Simulation summary

Q: What does r2SCAN+U+rVV10 give for NiTeF₂ [R-3m] (remark: has imaginary modes; without LO-TO splitting)?
A: The ω_max(Γ) is 409 cm^-1.

Q: What does r2SCAN + SOC give for holes in Y₂Cu₂O₂TeSe [P4mm]?
A: The thermoelectric power at 300 K and a carrier density of 1e+18 cm⁻³ is 480 μV K⁻¹, the thermoelectric power at 300 K and a carrier density of 1e+19 cm⁻³ is 292 μV K⁻¹, the thermoelectric power at 300 K and a carrier density of 1e+20 cm⁻³ is 158 μV K⁻¹ and the thermoelectric power at 300 K and a carrier density of 1e+21 cm⁻³ is 85 μV K⁻¹.

Q: What does r2SCAN + SOC give for electron carriers in BaAgSeF [P4/nmm]?
A: The thermoelectric power at 900 K and a carrier density of 1e+18 cm⁻³ is -505 μV K⁻¹, the thermoelectric power at 900 K and a carrier density of 1e+19 cm⁻³ is -310 μV K⁻¹ and the thermoelectric power at 900 K and a carrier density of 1e+20 cm⁻³ is -135 μV K⁻¹.

Q: What does r2SCAN+rVV10 give for uranium difluoride dioxide [R-3m] (remark: without LO-TO splitting)?
A: The ω_max(Γ) is 968 cm^-1.

Q: What does r2SCAN+U give for TiTa₃O₆ [R-3]?
A: The Ti RMS displacement per axis at 298 K is 0.060 Å, the Ta RMS displacement per axis at 298 K is 0.050 Å and the O RMS displacement per axis at 298 K is 0.071 Å.

Task: estimate the r2SCAN+rVV10 and r2SCAN result for magnesium telluride [R3m].
Answer: k²_max (thickness-shear mode) 2.4 %, largest effective e31 of a substrate-clamped film 0.21 C/m² and (e31,f²/ε)_max 0.68 GPa

Q: What does r2SCAN+rVV10 give for C₈H₁₀CoN₄O₆S₂ [P-1]?
A: The Co RMS displacement per axis at 298 K is 0.122 Å, the C RMS displacement per axis at 298 K is 0.116 Å, the O RMS displacement per axis at 298 K is 0.142 Å, the N RMS displacement per axis at 298 K is 0.123 Å, the H RMS displacement per axis at 298 K is 0.173 Å and the S RMS displacement per axis at 298 K is 0.128 Å.

Q: What does r2SCAN + SOC give for electron carriers in Cd₃BeS₄ [I-42m]?
A: The (S²σ/τ)_max at T = 300 K is 1.8 ×10¹⁰ W/(m K² s), the (S²σ/τ)_max at T = 600 K is 5.0 ×10¹⁰ W/(m K² s) and the (S²σ/τ)_max at T = 900 K is 8.9 ×10¹⁰ W/(m K² s).

Task: estimate the HSE06 + SOC result for electron carriers in LaY₂N₃ [C2/m].
Answer: (S²σ/τ)_max at T = 300 K 9.4 ×10¹⁰ W/(m K² s), (S²σ/τ)_max at T = 600 K 26 ×10¹⁰ W/(m K² s) and (S²σ/τ)_max at T = 900 K 45 ×10¹⁰ W/(m K² s)

Q: What does r²SCAN give for Sr₄LaO(BO₃)₃ [Cm]?
A: The εs is 10.4.

Q: What does r²SCAN give for ordered Mg₀.₂Zn₀.₈O [P3m1] (at 600 K)?
A: The third- to second-order force ratio F3/F2 in percent at classical thermal displacements is 30 and the four-phonon percentage of the total scattering rate of heat-carrying phonons is 19.

Q: What does r²SCAN give for Ge₃O₄ [Pbam] (at 300 K)?
A: The third- to second-order force ratio F3/F2 in percent at classical thermal displacements is 15, the four-phonon percentage of the total scattering rate of heat-carrying phonons is 4 and the off-diagonal contribution to lattice thermal conductivity in percent is 3.